Simulation summary

1. HfTeS [C2/m], temperature: 600, bands: hse06, doping: 20: Boltzmann transport at a constant relaxation time (r2SCAN's bands fitted to HSE06's, with spin-orbit coupling) Seebeck coefficient at 600 K and an electron concentration of 10²⁰ cm⁻³ in the constant relaxation time approximation -66 μV/K, n-type conductivity mass at 600 K and a doping level of 10²⁰ cm⁻³ 0.51 m_0, complexity factor (n-type, 10²⁰ carriers/cm³, 600 K) 6.1, maximum n-type power factor at 600 K (τ = 10 fs) 31.8 μW/(cm K²), maximum n-type power factor along the best axis at 600 K (τ = 10 fs) 58.0 μW/(cm K²), thermoelectric power factor (PF) anisotropy ratio, best/worst axis, with electron doping optimized for the best axis (T = 600 K) 16.8